[r2SCAN+SOC] triclinic Zr4Ti3N7 in No. 2: density of states within about 0.4 eV of the Fermi level = 0.377 states/eV per atom
[r2SCAN meta-GGA] orthorhombic La3Pt4Ge2Si2 in No. 71, neutral missing Pt atom (4-fold site), 33-atom host supercell: density of states within about 0.4 eV of the Fermi level = 0.574 states/eV per atom
[OFR2] orthorhombic Y2IrNiAl in No. 44, Pd replacing Ir, 25% Pd-doped: density of states within about 0.4 eV of the Fermi level = 0.750 states/eV per atom
[HSE06 hybrid DFT] orthorhombic La2Pt3InGa4 in No. 21, Cd replacing Ga (site 1 of 3), 1/12 substitution: density of states within about 0.4 eV of the Fermi level = 0.434 states/eV per atom
[DFT-LDA] orthorhombic Sr2PdCu4Sb3 in No. 21, As replacing Sb (4-fold site), 1/9 substitution: density of states within about 0.4 eV of the Fermi level = 0.292 states/eV per atom
[DFT (PBEsol)] orthorhombic Au3In2Sb in No. 63: density of states within about 0.4 eV of the Fermi level = 0.370 states/eV per atom
[HSE06 hybrid DFT] cubic TaIr7 in No. 225: density of states within about 0.4 eV of the Fermi level = 0.556 states/eV per atom
[r2SCAN+rVV10] Fe6CoPtNi4 in Cm, neutral Pt-on-Ni antisite (site 1 of 4), 36-atom cell: density of states within about 0.4 eV of the Fermi level = 0.717 states/eV per atom, spin polarisation near the Fermi level = -62.91 %, net spin moment of the cell = 65.89 μB, largest spin moment on one atom = 3.060 μB
[DFT (PBEsol)] orthorhombic MnFe2Co8Ni in No. 35, neutral missing Co atom (next to 11 Co and 1 Ni), 36-atom host supercell (remark: doubtful): density of states within about 0.4 eV of the Fermi level = 1.319 states/eV per atom, spin polarisation near the Fermi level = -25.63 %, net spin moment of the cell = 51.42 μB, largest spin moment on one atom = 2.544 μB
[r2SCAN meta-GGA] Nb4MoGe3 in I4/mcm: density of states within about 0.4 eV of the Fermi level = 0.555 states/eV per atom
[r2SCAN meta-GGA] cubic Y3PbC in No. 221, Bi replacing Pb, 1/8 substitution: density of states within about 0.4 eV of the Fermi level = 0.448 states/eV per atom
[HSE06 hybrid DFT] Sn3Si7 in Imm2, N substituting for Si (site 1 of 7), 1 in 21: density of states within about 0.4 eV of the Fermi level = 0.128 states/eV per atom
[DFT (PBEsol)] Ti2Ru3RhAl2 in Pmm2, Fe substituting for Ru (next to 2 Al, 2 Rh, 4 Ru and 6 Ti), 1 in 12: density of states within about 0.4 eV of the Fermi level = 0.399 states/eV per atom
[HSE03] La3SnO3 in C2/m, Ga substituting for Sn, 1 in 4 (remark: doubtful: the average over energy may be far from the value at the Fermi level itself, and can even change the other way): density of states within about 0.4 eV of the Fermi level = 0.157 states/eV per atom
[optPBE-vdW] tetragonal HfNi2Si2 in No. 139, Ta replacing Hf, 1/9 substitution: density of states within about 0.4 eV of the Fermi level = 0.544 states/eV per atom
[r2SCAN+rVV10+SOC] tetragonal ZrNi2Si2 in No. 139, Zn replacing Si, 1/10 substitution: density of states within about 0.4 eV of the Fermi level = 0.614 states/eV per atom